We ran hybrid DFT (HSE06) on the complex formed by a La substitutional on Al and interstitial O (La$_{\mathrm{Al}}$–O$_{\mathrm{i}}$) in α-alumina (charge +2, spin 1, about C1 symmetry, nucleus: O with 3 Al at 1.85 to 1.94 Å, 1 O at 2.10 Å and 1 La at 2.25 Å, 2.1 Å from the atom with the most spin) and found that its spin-up minus spin-down p occupation in the atom's PAW sphere is 0.295 electrons.

We ran hybrid DFT (HSE06) on La on Hf's site next to interstitial H in HfO2 (Pca21) (charge -1, spin 1/2, about C1 symmetry, nucleus: O with 4 Hf at 2.10 to 2.29 Å and 1 H at 2.22 Å, 2.22 Å from the atom with the most spin) (remark: this charge is never the stable one; the electron may be partly the host's own) and found that its spin-up minus spin-down p occupation in the atom's PAW sphere is 0.036 electrons.

When a Li substitutional on Al (Li$_{\mathrm{Al}}$) in wurtzite aluminum nitride (charge 0, spin 1, about Cs symmetry, nucleus: Li with 4 N at 1.90 to 2.29 Å, part of the defect, 2.2 Å from the atom with the most spin) is calculated with hybrid DFT (HSE06), the spin-up minus spin-down p occupation in the atom's PAW sphere is 0.007 electrons.

When Mg on Ga's site next to interstitial Ga in beta-Ga2O3 (C2/m) (charge +1, spin 1/2, on the Ga site with 6 O at a mean 2.00 Å, about C1 symmetry, nucleus: O with 4 Ga at 1.91 to 2.19 Å, 2.92 Å from the atom with the most spin) is calculated with hybrid DFT (HSE06) (remark: this charge is never the stable one), the spin-up minus spin-down p occupation in the atom's PAW sphere is 0.046 electrons.

We ran hybrid DFT (HSE06) on the complex formed by a C substitutional on Si and a Hf substitutional on Si (C$_{\mathrm{Si}}$–Hf$_{\mathrm{Si}}$) in beta-silicon nitride (charge -3, spin 1/2, about C1 symmetry, nucleus: N with 3 Si at 1.69 to 1.81 Å, 2.67 Å from the atom with the most spin) and found that its spin-up minus spin-down p occupation in the atom's PAW sphere is 0.015 electrons.

When a Bi substitutional on Zr (Bi$_{\mathrm{Zr}}$) in m-zirconia (charge 0, spin 1/2, about C1 symmetry, nucleus: O with 2 Zr at 2.05 to 2.14 Å and 1 Bi at 2.13 Å, 2.13 Å from the atom with the most spin) is calculated with hybrid DFT (HSE06) (remark: this charge is never the stable one), the spin-up minus spin-down p occupation in the atom's PAW sphere is 0.094 electrons.

We ran hybrid DFT (HSE06) on the complex formed by a Li substitutional on Zn and a Mg substitutional on Zn (Li$_{\mathrm{Zn}}$–Mg$_{\mathrm{Zn}}$) in wurtzite zinc oxide (P6$_{3}$mc, No. 186) (charge 0, spin 1/2, about Cs symmetry, nucleus: O with 4 Zn at 1.95 to 1.99 Å, 3.05 Å from the atom with the most spin, mean of 2 alike) and found that its spin-up minus spin-down p occupation in the atom's PAW sphere is 0.041 electrons.

When the complex formed by a B substitutional on C and a Be substitutional on Si (B$_{\mathrm{C}}$–Be$_{\mathrm{Si}}$) in 4H-silicon carbide (4H polytype, charge -2, spin 1/2, on the hexagonal site of Si and the quasi-cubic site of C, about Cs symmetry, nucleus: Be with 3 C at 1.85 Å and 1 B at 2.12 Å, part of the defect, 2.12 Å from the atom with the most spin) is calculated with hybrid DFT (HSE06), the spin-up minus spin-down p occupation in the atom's PAW sphere is 0.072 electrons.

We ran hybrid DFT (HSE06) on a Mn substitutional on Ga (Mn$_{\mathrm{Ga}}$) in InGaZnO$_{4}$ (IGZO) (P2/m, No. 10) (Ga and Zn ordered in rows, charge -1, spin 5/2, about Cs symmetry, nucleus: O with 1 Ga at 1.84 Å, 2 Zn at 1.94 to 2.19 Å and 1 Mn at 2.07 Å, 2.07 Å from the atom with the most spin, mean of 2 alike) and found that its spin-up minus spin-down p occupation in the atom's PAW sphere is 0.027 electrons.

When a N antisite on the B site (N$_{\mathrm{B}}$) in h-boron nitride (at the measured lattice, charge +1, spin 1/2, about D3h symmetry, nucleus: N with 1 N at 1.38 Å and 2 B at 1.48 Å, 1.38 Å from the atom with the most spin, mean of 3 alike) is calculated with hybrid DFT (HSE06), the spin-up minus spin-down p occupation in the atom's PAW sphere is 0.065 electrons.

We ran hybrid DFT (HSE06) on the complex formed by a Zr substitutional on Si and an interstitial Cu atom (Zr$_{\mathrm{Si}}$–Cu$_{\mathrm{i}}$) in α-quartz silica (P3$_{2}$21, No. 154) (charge +2, spin 1/2, about C1 symmetry, nucleus: O with 1 Si at 1.65 Å, 1 Zr at 2.03 Å and 1 Cu at 2.05 Å, 2.05 Å from the atom with the most spin) and found that its spin-up minus spin-down p occupation in the atom's PAW sphere is 0.052 electrons.

When a Cr substitutional on Ti (Cr$_{\mathrm{Ti}}$) in rutile titanium dioxide (charge +1, spin 1/2, about C1 symmetry, nucleus: O with 1 Cr at 1.91 Å and 2 Ti at 1.96 to 1.99 Å, 1.91 Å from the atom with the most spin) is calculated with hybrid DFT (HSE06), the spin-up minus spin-down p occupation in the atom's PAW sphere is -0.009 electrons.

When Ga on Mg's site next to interstitial H in MgO (Fm-3m) (charge -1, spin 1/2, about C3v symmetry, nucleus: O with 6 Mg at 2.03 to 2.19 Å and 1 H at 2.09 Å, 3.7 Å from the atom with the most spin) is calculated with hybrid DFT (HSE06) (remark: this charge is never the stable one), the spin-up minus spin-down p occupation in the atom's PAW sphere is 0.018 electrons.

When the complex formed by an Al substitutional on Si and a Si antisite on the Hf site (Al$_{\mathrm{Si}}$–Si$_{\mathrm{Hf}}$) in zircon-type hafnium silicate (charge -2, spin 1/2, about C1 symmetry, nucleus: O with 2 Si at 1.65 to 1.77 Å and 1 Hf at 2.25 Å, 1.77 Å from the atom with the most spin) is calculated with hybrid DFT (HSE06), the spin-up minus spin-down p occupation in the atom's PAW sphere is 0.024 electrons.

When the complex formed by an As substitutional on Ge and an As substitutional on Ge (As$_{\mathrm{Ge}}$–As$_{\mathrm{Ge}}$) in rutile germanium dioxide (charge +1, spin 1/2, about C2v symmetry, nucleus: O with 1 As at 1.88 Å and 2 Ge at 1.88 to 1.93 Å, 1.88 Å from the atom with the most spin, mean of 2 alike) is calculated with hybrid DFT (HSE06) (remark: this charge is never the stable one), the spin-up minus spin-down p occupation in the atom's PAW sphere is 0.067 electrons.

When the complex formed by a Ca substitutional on Ga and a S substitutional on N (Ca$_{\mathrm{Ga}}$–S$_{\mathrm{N}}$) in wurtzite gallium nitride (P6$_{3}$mc, No. 186) (charge +1, spin 1/2, about Cs symmetry, nucleus: N with 4 Ga at 1.92 to 1.96 Å, 2.86 Å from the atom with the most spin, mean of 2 alike) is calculated with hybrid DFT (HSE06), the spin-up minus spin-down p occupation in the atom's PAW sphere is 0.044 electrons.